Computed values

formula, symmetry, theory, remark, formation energy [eV/atom]
Al4SbPAs2, Pm, PET-OMat-S (machine-learned potential), -, -0.39
orthorhombic PtCu2Al, "Cmmm, No. 65", SevenNet-l3i5 (machine-learned potential), -, -0.35
tetragonal ordered Ge0.5Sn0.5O, "P4/nmm, No. 129", SevenNet-0 (machine-learned potential), doubtful: it includes the strain energy of another functional's geometry, -1.20
monoclinic Hf2VNiSi4, "Pm, No. 6", DFT-PBEsol, -, -0.49
TiZrGe, Cmcm, DFT-PBEsol, -, -0.68
alpha-Ga4GeO8, -, DFT-r2SCAN, -, -2.05
rhombohedral Ti8C5, "R-3m, No. 166", SevenNet-0 (machine-learned potential), -, -0.83
trigonal CaZn2N2, "P-3m1, No. 164", PET-MAD-S 1.6 (machine-learned potential), -, -0.58
NbTaMo2Si4, Pmmm, PET-MAD-S 1.6 (machine-learned potential), -, -0.10
tetragonal ordered SrHf0.5Zr0.5O3, "I4/m, No. 87", DFT-PBE, -, -3.34
orthorhombic ordered Cd0.5Zn0.5S, "Ima2, No. 46", DFT-r2SCAN, -, -0.86
orthorhombic MoSnS2Te2, "Imm2, No. 44", DFT-PBEsol, -, -0.32
trigonal Ca3O2Se, "P-3m1, No. 164", SevenNet-0 (machine-learned potential), -, -2.48
trigonal ordered In0.875Ga0.125Te0.125Se0.875, "P3m1, No. 156", PBE+D3, doubtful: it includes the strain energy of another functional's geometry, -0.52
Nb2CB, R-3m, DFT-r2SCAN, -, -0.67
tetragonal TiMoRu3Co3, "P4mm, No. 99", rSCAN, doubtful: it includes the strain energy of another functional's geometry, -0.04